Calculated properties

## Na6ZnSn2 [C2/m]
revTPSS results
remark: doubtful: it includes the strain energy of another functional's geometry
formation energy: -0.17 eV per atom

## BaSrTi2O6 [P4/mmm], P4/mmm order with 33% unlike pairs
rigid-ion Morse (force field) results
volume: 12.4 Å³ per atom